When an N dangling bond (backed by three Ga) with added H near the interface of Al2SiO5 on GaN(0001) (1.3 Å into the GaN from interface 2, the N face, (000-1), of GaN against Al2SiO5) is calculated with HISS (remark: one site in one model; shallow levels aren't counted; a lower structure may be missing), the stable charge across the gap of GaN is 0.00 e.